Crystal & System & Method & Remark & Result \\
\hline
amorphous multicomponent oxide with In, Ga and Zn cations in a mole ratio of 10:1:1 & O atom (of a hydroxyl; neighbours In at 2.25 Å (which has 6 O), In at 2.27 Å (6 O), In at 2.28 Å (6 O); H at 0.983 Å; 0.98 Å from the defect) at interstitial H (charge +1; as a hydroxyl; nearest metals In at 2.8 Å, In at 2.9 Å, In at 2.9 Å, In at 3.0 Å and In at 3.0 Å), broadening width 1 eV, energies corrected to reproduce the experimental peak in ZnO & LAK with a full core hole on r²SCAN geometries & such values missed their lab check; a learned potential made the glass; includes a lasting rearrangement of the glass & onset of the O K-edge absorption (where the cross-section reaches 0.25 Mb) 533.46 eV; centroid of the O K-edge absorption (over 528 to 548 eV) 539.43 eV; peak energy of the O K-edge absorption (1st of 4 peaks) 534.9 eV; peak energy of the O K-edge absorption (2nd of 4 peaks) 537.1 eV; peak energy of the O K-edge absorption (3rd of 4 peaks) 539.7 eV; peak energy of the O K-edge absorption (4th of 4 peaks) 543.6 eV \\
amorphous InGaZnO4 (cooled at 3 K/ps) & O atom (neighbours Ga at 1.77 Å (which has 4 O), Zn at 1.94 Å (4 O), In at 2.15 Å (5 O); 1.8 Å from the defect) at an O vacancy (charge +2; the missing O was bonded to 1 In, 1 Ga and 1 Zn; nearest metals Ga at 2.2 Å, In at 2.3 Å, Zn at 2.3 Å, Zn at 2.7 Å and Zn at 3.2 Å), 1 eV broadening, energy scale calibrated to ZnO's measured peak & LAK with a full core hole on r²SCAN geometries & such values missed their lab check; a learned potential made the glass & onset of the O K-edge absorption (where the cross-section reaches 0.25 Mb) 531.87 eV; centroid of the O K-edge absorption (over 528 to 548 eV) 538.68 eV; peak energy of the O K-edge absorption (1st of 4 peaks) 533.4 eV; peak energy of the O K-edge absorption (2nd of 4 peaks) 537.6 eV; peak energy of the O K-edge absorption (3rd of 4 peaks) 541.3 eV; peak energy of the O K-edge absorption (4th of 4 peaks) 545.9 eV \\
amorphous multicomponent oxide with In, Ga and Zn cations in a mole ratio of 2:3:1 & O atom (of a hydroxyl; neighbours Ga at 1.88 Å (which has 4 O), In at 2.15 Å (6 O); H at 0.988 Å; 0.99 Å from the defect) at interstitial H (charge +1; as a hydroxyl; nearest metals Ga at 2.4 Å, In at 2.5 Å, Ga at 2.5 Å, Ga at 2.8 Å and Ga at 3.0 Å), broadening width 1 eV, energies corrected to reproduce the experimental peak in ZnO & r²SCAN with half a core hole & such values missed their lab check; a learned potential made the glass; includes a lasting rearrangement of the glass & onset of the O K-edge absorption (where the cross-section reaches 0.25 Mb) 533.70 eV; centroid of the O K-edge absorption (over 528 to 548 eV) 540.21 eV; peak energy of the O K-edge absorption (1st of 2 peaks) 536.1 eV; peak energy of the O K-edge absorption (2nd of 2 peaks) 539.5 eV \\
amorphous multicomponent oxide with In, Ga and Zn cations in a mole ratio of 3:1:1 & O atom (neighbours Ga at 1.85 Å (which has 5 O), In at 2.09 Å (5 O), In at 2.21 Å (6 O)), defect-free, melt-quenched sample 7, broadened by 1 eV, energy scale aligned to the experimental peak of ZnO & r²SCAN with a full core hole & such values missed their lab check; a learned potential made the glass & onset of the O K-edge absorption (where the cross-section reaches 0.25 Mb) 531.37 eV; centroid of the O K-edge absorption (over 528 to 548 eV) 538.67 eV; peak energy of the O K-edge absorption (1st of 3 peaks) 533.3 eV; peak energy of the O K-edge absorption (2nd of 3 peaks) 538.3 eV; peak energy of the O K-edge absorption (3rd of 3 peaks) 546.2 eV \\
amorphous gallium-zinc oxide (1:2 Ga:Zn) & O atom (neighbours Ga at 1.92 Å (which has 5 O), Zn at 1.93 Å (4 O), Zn at 1.94 Å (4 O)), defect-free, melt-quenched sample 2, broadened by 1 eV, energy scale aligned to the experimental peak of ZnO & r²SCAN with a full core hole & such values missed their lab check; a learned potential made the glass & onset of the O K-edge absorption (where the cross-section reaches 0.25 Mb) 531.71 eV; centroid of the O K-edge absorption (over 528 to 548 eV) 538.78 eV; peak energy of the O K-edge absorption (1st of 3 peaks) 533.6 eV; peak energy of the O K-edge absorption (2nd of 3 peaks) 537.9 eV; peak energy of the O K-edge absorption (3rd of 3 peaks) 545.9 eV \\
amorphous In-Ga-Zn oxide (In:Ga:Zn = 1:3:6) & O atom (neighbours Ga at 1.86 Å (which has 4 O), Zn at 1.97 Å (5 O), Zn at 2.03 Å (4 O), Zn at 2.07 Å (4 O)), defect-free, quenched sample 6, 1 eV broadening, energy scale calibrated to ZnO's measured peak & r²SCAN with half a core hole & such values missed their lab check; a learned potential made the glass & onset of the O K-edge absorption (where the cross-section reaches 0.25 Mb) 532.70 eV; centroid of the O K-edge absorption (over 528 to 548 eV) 539.00 eV; peak energy of the O K-edge absorption (the only peak) 537.2 eV \\
amorphous indium-zinc oxide (1:2 In:Zn) & O atom (neighbours Zn at 1.88 Å (which has 4 O), In at 2.10 Å (5 O), In at 2.13 Å (5 O)), defect-free, melt-quenched sample 4, broadened by 1 eV, energy scale aligned to the experimental peak of ZnO & r²SCAN with half a core hole & such values missed their lab check; a learned potential made the glass & onset of the O K-edge absorption (where the cross-section reaches 0.25 Mb) 531.42 eV; centroid of the O K-edge absorption (over 528 to 548 eV) 538.28 eV; peak energy of the O K-edge absorption (1st of 3 peaks) 533.3 eV; peak energy of the O K-edge absorption (2nd of 3 peaks) 535.1 eV; peak energy of the O K-edge absorption (3rd of 3 peaks) 538.7 eV \\
amorphous multicomponent oxide with In, Ga and Zn cations in a mole ratio of 2:1:1 & O atom (neighbours In at 2.00 Å (which has 5 O), In at 2.05 Å (5 O), In at 2.11 Å (6 O)), defect-free, melt-quenched sample 5, broadened by 1 eV, energy scale aligned to the experimental peak of ZnO & r²SCAN with half a core hole & such values missed their lab check; a learned potential made the glass & onset of the O K-edge absorption (where the cross-section reaches 0.25 Mb) 531.48 eV; centroid of the O K-edge absorption (over 528 to 548 eV) 538.63 eV; peak energy of the O K-edge absorption (1st of 2 peaks) 533.8 eV; peak energy of the O K-edge absorption (2nd of 2 peaks) 538.5 eV \\